| crystal | symmetry | case | functional | result |
|---|---|---|---|---|
| ordered SnSe₀.₅Te₀.₅ | C2/m | - | PET-OMat-S (machine-learned potential) | average volume per atom 30.2 Å³/atom |
| lithium barium hydride (LiBaH₃) | Pm3̄m | neutral vacant H site (Va_H), 40-atom supercell | PBEsol | net spin magnetization integrated over the cell 1 μB; largest local spin magnetic moment μ_spin 0.022 μB |